Calculated properties

CsBe2As2 (I4/mmm) / the learned potential PET-MAD, at its own relaxed structure and not DFT's / V0 (MLIP-relaxed structure): 21.90 Å³/atom / E_f (MLIP energies, MLIP-relaxed geometries): -0.373 eV/atom / MLIP energy above competing phases (MLIP-relaxed structures): 60 meV/atom
LiMo3N2S4 (Cm) / the learned potential PET-MAD, at its own relaxed structure and not DFT's / V0 (MLIP-relaxed structure): 15.69 Å³/atom / E_f (MLIP energies, MLIP-relaxed geometries): -0.851 eV/atom / MLIP energy above competing phases (MLIP-relaxed structures): 43 meV/atom
Na3CuZn2As3 (P-62m) / the learned potential PET-MAD, at its own relaxed structure and not DFT's / V0 (MLIP-relaxed structure): 21.22 Å³/atom / E_f (MLIP energies, MLIP-relaxed geometries): -0.439 eV/atom / MLIP energy above competing phases (MLIP-relaxed structures): 50 meV/atom
AgGdZn2Te4 (I-42m) / the learned potential PET-OMATPES, at its own relaxed structure and not DFT's / V0 (MLIP-relaxed structure): 32.98 Å³/atom / E_f (MLIP energies, MLIP-relaxed geometries): -0.702 eV/atom / MLIP energy above competing phases (MLIP-relaxed structures): 134 meV/atom
Lu6Mg8Ni9Zn6 (Fm-3m) / the learned potential PET-OMATPES, at its own relaxed structure and not DFT's / V0 (MLIP-relaxed structure): 16.34 Å³/atom / E_f (MLIP energies, MLIP-relaxed geometries): -0.287 eV/atom / MLIP energy above competing phases (MLIP-relaxed structures): 65 meV/atom
Lu11Mg2Ni6 (Cm) / the learned potential PET-OMATPES, at its own relaxed structure and not DFT's / V0 (MLIP-relaxed structure): 21.87 Å³/atom / E_f (MLIP energies, MLIP-relaxed geometries): -0.300 eV/atom / MLIP energy above competing phases (MLIP-relaxed structures): 47 meV/atom
K3ErO3 (P63cm) / the learned potential PET-OMat, at its own relaxed structure and not DFT's / V0 (MLIP-relaxed structure): 20.86 Å³/atom / E_f (MLIP energies, MLIP-relaxed geometries): -1.964 eV/atom / MLIP energy above competing phases (MLIP-relaxed structures): 74 meV/atom
Sr3Ca3As4 (P63mc) / the learned potential PET-MAD, at its own relaxed structure and not DFT's / V0 (MLIP-relaxed structure): 30.80 Å³/atom / E_f (MLIP energies, MLIP-relaxed geometries): -1.245 eV/atom / MLIP energy above competing phases (MLIP-relaxed structures): 144 meV/atom
TiCuAs (P63/mmc) / the learned potential PET-MAD, at its own relaxed structure and not DFT's / V0 (MLIP-relaxed structure): 14.60 Å³/atom / E_f (MLIP energies, MLIP-relaxed geometries): -0.438 eV/atom / MLIP energy above competing phases (MLIP-relaxed structures): 279 meV/atom
HoMgCu2Zn2 (Imm2) / the learned potential PET-OMat, at its own relaxed structure and not DFT's / V0 (MLIP-relaxed structure): 16.53 Å³/atom / E_f (MLIP energies, MLIP-relaxed geometries): -0.273 eV/atom / MLIP energy above competing phases (MLIP-relaxed structures): 11 meV/atom
CaAlSi (C2/m) / the learned potential PET-MAD, at its own relaxed structure and not DFT's / V0 (MLIP-relaxed structure): 23.79 Å³/atom / E_f (MLIP energies, MLIP-relaxed geometries): -0.381 eV/atom / MLIP energy above competing phases (MLIP-relaxed structures): 68 meV/atom
La3Ni2W2O12 (P1) / the learned potential PET-OMATPES, at its own relaxed structure and not DFT's / V0 (MLIP-relaxed structure): 12.75 Å³/atom / E_f (MLIP energies, MLIP-relaxed geometries): -2.662 eV/atom / MLIP energy above competing phases (MLIP-relaxed structures): 83 meV/atom